Crystal	Symmetry	Method	Remark	Result
CaZn2Ga3	P6/mmm	DFT-HSE06	-	lowest zone-centre optic mode frequency (negative when imaginary) 46.13 cm-1
MnNi5	#187	DFT-HSE06	-	total magnetic moment per atom 1.43 Bohr magnetons per atom
LuScTi2O7	#5	DFT-r2SCAN	doubtful	effective mass of electrons 4.14 mₑ
AgCu6Si	#187	PET-MAD-S 1.6 (machine-learned potential)	-	lowest zone-centre optic mode frequency (negative when imaginary) 71.29 cm-1